Computed values

Task: estimate the r2SCAN shifted to the HSE06 gap result for K3CdB5O10 [P21/c].
Answer: refractive index at long wavelengths 1.56, electronic permittivity 2.44, refractive index at 589 nm 1.57, birefringence at long wavelengths 0.015, birefringence at 589 nm 0.015 and Abbe number 66

Q: What does r2SCAN shifted to the HSE06 gap give for PtSrS₃ [Pnma, orthorhombic]?
A: The refractive index at long wavelengths is 3.20, the electronic permittivity is 10.2, the refractive index at 589 nm is 4.75, the birefringence at long wavelengths is 0.586, the birefringence at 589 nm is 1.987 and the onset of direct absorption at 1 per μm is 2.00 eV.

Task: estimate the r2SCAN shifted to the HSE06 gap result for Pu₃CrTl₂O₁₂ [C2/m, monoclinic].
Answer: refractive index at long wavelengths 2.46, electronic permittivity 6.06, refractive index at 589 nm 3.08, birefringence at long wavelengths 0.164, birefringence at 589 nm 0.499 and onset of direct absorption at 1 per μm 2.05 eV

Q: What does r2SCAN+rVV10 shifted to the HSE06 gap give for ordered RbBr₀.₄Cl₀.₆ [C2/m, monoclinic]?
A: The refractive index at long wavelengths is 1.57, the electronic permittivity is 2.45, the refractive index at 589 nm is 1.59, the birefringence at long wavelengths is 0.009, the birefringence at 589 nm is 0.009 and the Abbe number is 43.

Task: estimate the r2SCAN+rVV10 shifted to the HSE06 gap result for CsRbPbS2 [C2/m].
Answer: refractive index at long wavelengths 2.10, electronic permittivity 4.39, refractive index at 589 nm 2.27, birefringence at long wavelengths 0.094, birefringence at 589 nm 0.362 and onset of direct absorption at 1 per μm 1.89 eV

Q: What does r2SCAN+U+rVV10 shifted to the HSE06 gap give for iron oxybromide (FeOBr) [Pmmn, orthorhombic]?
A: The refractive index at long wavelengths is 2.25, the electronic permittivity is 5.06, the refractive index at 589 nm is 2.44, the birefringence at long wavelengths is 0.219, the birefringence at 589 nm is 0.296 and the onset of direct absorption at 1 per μm is 2.85 eV.

Q: What does r2SCAN shifted to the HSE06 gap give for YLi₂NaCl₆ [R3, rhombohedral]?
A: The refractive index at long wavelengths is 1.69, the electronic permittivity is 2.85, the refractive index at 589 nm is 1.71, the birefringence at long wavelengths is 0.005, the birefringence at 589 nm is 0.005 and the Abbe number is 44.

Q: What does r2SCAN+rVV10 shifted to the HSE06 gap give for ordered Rb₀.₅Li₀.₅Br [Cmcm, orthorhombic]?
A: The refractive index at long wavelengths is 1.66, the electronic permittivity is 2.75, the refractive index at 589 nm is 1.68, the birefringence at long wavelengths is 0.009, the birefringence at 589 nm is 0.010 and the Abbe number is 40.

Task: estimate the r2SCAN shifted to the HSE06 gap result for BaHAsO4·H2O [Pbca].
Answer: refractive index at long wavelengths 1.64, electronic permittivity 2.70, refractive index at 589 nm 1.66, birefringence at long wavelengths 0.013, birefringence at 589 nm 0.013 and Abbe number 61
In experiments on BaHAsO4(H2O) (phase not stated), the refractive index is 1.635 (at 589 nm, single value listed).

Q: What does r2SCAN shifted to the HSE06 gap give for V₃Mg₄NaO₁₂ [I-42d, tetragonal]?
A: The refractive index at long wavelengths is 1.95, the electronic permittivity is 3.79, the refractive index at 589 nm is 2.00, the birefringence at long wavelengths is 0.062, the birefringence at 589 nm is 0.068 and the Abbe number is 27.

Q: What does r2SCAN shifted to the HSE06 gap give for BiYO₂S [P2₁/m, monoclinic]?
A: The refractive index at long wavelengths is 2.41, the electronic permittivity is 5.83, the refractive index at 589 nm is 2.54, the birefringence at long wavelengths is 0.130, the birefringence at 589 nm is 0.160 and the Abbe number is 15.

Task: estimate the r2SCAN+U shifted to the HSE06 gap result for Cr₂ZnGeO₆ [R3, rhombohedral].
Answer: refractive index at long wavelengths 2.08, electronic permittivity 4.33, refractive index at 589 nm 2.13, birefringence at long wavelengths 0.007, birefringence at 589 nm 0.004 and Abbe number 32

Task: estimate the r2SCAN+U+rVV10 shifted to the HSE06 gap result for CrHg₂F₈ [C2/m, monoclinic].
Answer: refractive index at long wavelengths 1.74, electronic permittivity 3.04, refractive index at 589 nm 1.79, birefringence at long wavelengths 0.094, birefringence at 589 nm 0.105 and Abbe number 15

Q: What does r2SCAN+rVV10 shifted to the HSE06 gap give for γ-copper(I) iodide [F-43m, cubic]?
A: The refractive index at long wavelengths is 2.31, the electronic permittivity is 5.32, the refractive index at 589 nm is 2.42, the onset of direct absorption at 1 per μm is 2.74 eV, the theoretical onset above band gap is 0.03 eV and the onset of direct absorption at 10 per μm is 4.04 eV.
Experiment gives it a refractive index of 2.437 (at 488 nm) and an electronic permittivity of 5.5 (zincblende).

Task: estimate the r2SCAN shifted to the HSE06 gap result for SrBa₃Sb₂O₉ [P-3m1, trigonal].
Answer: refractive index at long wavelengths 1.96, electronic permittivity 3.82, refractive index at 589 nm 2.00, birefringence at long wavelengths 0.006, birefringence at 589 nm 0.009 and Abbe number 28

Task: estimate the r2SCAN shifted to the HSE06 gap result for LiGa(CO3)2 [R-3].
Answer: refractive index at long wavelengths 1.71, electronic permittivity 2.94, refractive index at 589 nm 1.73, birefringence at long wavelengths 0.214, birefringence at 589 nm 0.225 and Abbe number 62

Q: What does r2SCAN shifted to the HSE06 gap + SOC give for lead iodide (PbI₂) [P6₃mc, hexagonal]?
A: The refractive index at long wavelengths is 2.58, the electronic permittivity is 6.64, the refractive index at 589 nm is 3.00, the birefringence at long wavelengths is 0.088, the birefringence at 589 nm is 0.268 and the onset of direct absorption at 1 per μm is 2.11 eV.
Measurements on PbI2 (P-3m1) find a refractive index of 2.7 and an electronic permittivity of 5.9 (along c, infrared reflectivity).

Task: estimate the r2SCAN shifted to the HSE06 gap result for potassium metathioborate (KBS₂) [R-3c, rhombohedral].
Answer: refractive index at long wavelengths 1.91, electronic permittivity 3.65, refractive index at 589 nm 1.98, birefringence at long wavelengths 0.345, birefringence at 589 nm 0.402 and Abbe number 18

Task: estimate the r2SCAN shifted to the HSE06 gap result for YbGeF₇ [P2₁, monoclinic].
Answer: refractive index at long wavelengths 1.41, electronic permittivity 1.99, refractive index at 589 nm 1.41, birefringence at long wavelengths 0.014, birefringence at 589 nm 0.014 and Abbe number 150

Q: What does r2SCAN+rVV10 shifted to the HSE06 gap give for MgRbAsI₆ [P312, trigonal]?
A: The refractive index at long wavelengths is 2.25, the electronic permittivity is 5.08, the refractive index at 589 nm is 2.46, the birefringence at long wavelengths is 0.073, the birefringence at 589 nm is 0.120 and the Abbe number is 6.9.

Q: What does r2SCAN shifted to the HSE06 gap give for Nd₃Ba₃NaSi₆O₂₀ [Ama2, orthorhombic]?
A: The refractive index at long wavelengths is 1.68, the electronic permittivity is 2.82, the refractive index at 589 nm is 1.70, the birefringence at long wavelengths is 0.012, the birefringence at 589 nm is 0.013 and the Abbe number is 60.

Task: estimate the r2SCAN shifted to the HSE06 gap result for CuCdAsO₅H [Pnma, orthorhombic].
Answer: refractive index at long wavelengths 1.87, electronic permittivity 3.48, refractive index at 589 nm 1.90, birefringence at long wavelengths 0.025, birefringence at 589 nm 0.030 and Abbe number 28

Task: estimate the r2SCAN shifted to the HSE06 gap result for TiLiK₂P₂ [Ibam, orthorhombic].
Answer: refractive index at long wavelengths 2.44, electronic permittivity 5.96, refractive index at 589 nm 2.77, birefringence at long wavelengths 0.415, birefringence at 589 nm 0.659 and onset of direct absorption at 1 per μm 1.66 eV

Q: What does r2SCAN+U+rVV10 shifted to the HSE06 gap give for SnCr₂Cs₃Cl₉ [C2, monoclinic]?
A: The refractive index at long wavelengths is 1.93, the electronic permittivity is 3.72, the refractive index at 589 nm is 2.13, the birefringence at long wavelengths is 0.022, the birefringence at 589 nm is 0.129 and the onset of direct absorption at 1 per μm is 2.18 eV.

Task: estimate the r2SCAN+U shifted to the HSE06 gap result for ZnCoTeO6 [P-31c].
Answer: refractive index at long wavelengths 2.36, electronic permittivity 5.59, refractive index at 589 nm 2.57, birefringence at long wavelengths 0.239, birefringence at 589 nm 0.307 and onset of direct absorption at 1 per μm 2.63 eV

Q: What does r2SCAN+U+rVV10 shifted to the HSE06 gap give for Fe₂CaRbBr₈ [P-1, triclinic]?
A: The refractive index at long wavelengths is 1.87, the electronic permittivity is 3.49, the refractive index at 589 nm is 1.98, the birefringence at long wavelengths is 0.026, the birefringence at 589 nm is 0.071 and the onset of direct absorption at 1 per μm is 2.33 eV.

Q: What does r2SCAN+rVV10 shifted to the HSE06 gap give for MoKRbS₄ [P2₁/m, monoclinic]?
A: The refractive index at long wavelengths is 2.33, the electronic permittivity is 5.43, the refractive index at 589 nm is 2.65, the birefringence at long wavelengths is 0.079, the birefringence at 589 nm is 0.180 and the onset of direct absorption at 1 per μm is 2.43 eV.

Task: estimate the r2SCAN+rVV10 shifted to the HSE06 gap result for C12H12B2F4N4O [P21].
Answer: refractive index at long wavelengths 1.82, electronic permittivity 3.31, refractive index at 589 nm 1.97, birefringence at long wavelengths 0.407, birefringence at 589 nm 0.638 and onset of direct absorption at 1 per μm 3.07 eV

Q: What does r2SCAN+rVV10 shifted to the HSE06 gap give for AlH₂Cl₃ [Cmcm, orthorhombic]?
A: The refractive index at long wavelengths is 1.64, the electronic permittivity is 2.70, the refractive index at 589 nm is 1.66, the birefringence at long wavelengths is 0.045, the birefringence at 589 nm is 0.048 and the Abbe number is 51.

Task: estimate the r2SCAN+rVV10 shifted to the HSE06 gap result for InN₃H₉Cl₃ [P-1, triclinic].
Answer: refractive index at long wavelengths 1.68, electronic permittivity 2.82, refractive index at 589 nm 1.70, birefringence at long wavelengths 0.013, birefringence at 589 nm 0.014 and Abbe number 47

Task: estimate the r2SCAN shifted to the HSE06 gap result for RhRbS₂ [R-3m, rhombohedral].
Answer: refractive index at long wavelengths 2.82, electronic permittivity 7.96, refractive index at 589 nm 3.24, birefringence at long wavelengths 0.557, birefringence at 589 nm 0.800 and onset of direct absorption at 1 per μm 2.40 eV

Task: estimate the r2SCAN+rVV10 shifted to the HSE06 gap result for C9H8INO2S [P-1].
Answer: refractive index at long wavelengths 1.84, electronic permittivity 3.40, refractive index at 589 nm 1.91, birefringence at long wavelengths 0.454, birefringence at 589 nm 0.536 and Abbe number 16